DFT results

Formula  Space group  Functional  Remark  Energy of mixing from Sc4CS3 and Sc4CSe3 in the I4/mmm structure [meV/atom]
Sc₄CSe₂S  I-4m2  BLYP  doubtful: it includes the strain energy of another functional's geometry  8.905